DFT results

tetragonal YNi2Al2(100) (space group I4/mmm), 8.1 Å thin film
functional: r2SCAN meta-GGA
vacuum work function: 4.12 eV

monoclinic Li8Pb3(110) (space group C2/m), 8.1 Å thin film
functional: HSE06 hybrid DFT
vacuum work function: 3.76 eV

tetragonal SrIr4Ga2Ge4(001) (space group I-42m), 8.9 Å thin film
functional: r2SCAN meta-GGA
vacuum work function: 4.73 eV

cubic ZrAg2In(110) (space group Fm-3m), 4.7 Å thin film
functional: HSE06 hybrid DFT
vacuum work function: 3.89 eV

tetragonal AuZn4Ga(110) (space group P4/mmm), 9.7 Å thin film
functional: mTASK
vacuum work function: 3.92 eV

monoclinic RbKN4(010) (space group C2/m), 8.9 Å thin film
functional: SOGGA
vacuum work function: 1.27 eV

ErPdAsP (space group P4/nmm), (100) surface, 5.8 Å film
functional: DFT (PBEsol)
vacuum work function: 4.24 eV

BaIr2GaSn (space group P4/nmm), (100) surface, 6.6 Å film
functional: WC
vacuum work function: 3.61 eV

Pd5Se (space group C2/m), (100) surface, 7.7 Å film
functional: OFR2
vacuum work function: 4.80 eV

monoclinic Ti2VSn2S10 (space group C2/m), 2D form, 1L
functional: rVV10
vacuum work function: 6.12 eV

monoclinic Hf2TaSe3Te3 (space group Cm), 2D form, 2 layers thick
functional: HISS
remark: doubtful
vacuum work function: 4.82 eV

Mg5Bi, (10-10) film, about 8 Å thick ({11-20} on the underlying hexagonal axes)
functional: MGGAC
vacuum work function: 3.44 eV

tetragonal HfCrN(100) (space group P4/nmm), 7.7 Å thin film
functional: DFT (PBEsol)
remark: doubtful
vacuum work function: 3.83 eV

orthorhombic Au6Ag5Cu(001) (space group Immm), 6.1 Å thin film
functional: r2SCAN meta-GGA
vacuum work function: 4.63 eV

NiSn, slab cut parallel to the (11-20) plane, t ≈ 14 Å, outermost Sn atoms replaced with Sb
functional: r2SCAN meta-GGA
vacuum work function: 4.76 eV

trigonal Mg3RhCu2(10-10) (space group P-3m1), 11.4 Å thin film
functional: BEEF-vdW
vacuum work function: 3.84 eV

hexagonal MgGdAg(10-10) (space group P-62m), 13.2 Å thin film
functional: r2SCAN meta-GGA
remark: not the ground state
vacuum work function: 3.10 eV

MoSTe, Sb_Mo center (8-fold site) in a sheet, site fraction 1/12
functional: DFT (PBEsol)
vacuum work function: 4.81 eV

TiNbNi2Zn2, (10-10) film, about 15 Å thick
functional: HSE06 hybrid DFT
vacuum work function: 4.75 eV

RhNi3Se8 (space group P-3m1), sheet, 2 layers
functional: r²SCAN+D3(BJ)
vacuum work function: 5.45 eV

tetragonal LaRhGa(100) (space group P4/nmm), 8.6 Å thin film
functional: mBEEF
vacuum work function: 3.34 eV

monoclinic Sc5SnTe5(100) (space group C2/m), 12.2 Å thin film
functional: vdW-DF-C09
vacuum work function: 3.71 eV

hexagonal Y2Rh3Si(10-10) (space group P63/mmc), 9.5 Å thin film
functional: HSE06 hybrid DFT
vacuum work function: 3.10 eV

tetragonal TiTaCo2(110) (space group P4/mmm), 6.0 Å thin film
functional: HSEsol
vacuum work function: 4.39 eV